| Crystal | Case | Method | Unit-cell parameter a [Å] | avg. dopant–NN distance (12 neighbors) [Å] | Change in cell volume per atom [%] |
|---|---|---|---|---|---|
| A15 AuTa3 | Zr at the Au position (ZrAu), 1/8 substitution | r2SCAN meta-GGA | 5.227 | 2.931 | 0.933 |